First-principles data

Formula & Case & Functional & Remark & Result \\
\hline
hexagonal GaN & B$_{\mathrm{Ga}}$-N$_{\mathrm{i}}$ pair, charge +3, Cs symmetry, local vibrational mode: the 13th highest of 13, in a phonon gap & DFT-r2SCAN & its lab check passed, but had no case like this & Δω$_{harm}$ (¹¹B→¹⁰B at defect B) 1.0 cm-1 \\
wurtzite ZnO & N$_{\mathrm{O}}$-v$_{\mathrm{Zn}}$ pair, charge -2, Cs symmetry, local vibrational mode: the 3rd highest of 3, in a phonon gap & DFT-r2SCAN & its lab check passed, but had no case like this & harmonic ¹⁴N → ¹⁵N isotope shift for the defect N atom -4.0 cm-1 \\
B3 AlAs & Si$_{\mathrm{Al}}$-Si$_{\mathrm{Al}}$ pair, charge 0, Cs symmetry, local vibrational mode: the 6th highest of 6 found about its light atoms, in a phonon gap & DFT-r2SCAN & its lab check passed, but had no case like this; the defect has a further local mode, which wasn't calculated & harmonic isotope shift for ²⁸Si → ³⁰Si at both Si atoms of the defect -4.2 cm-1 \\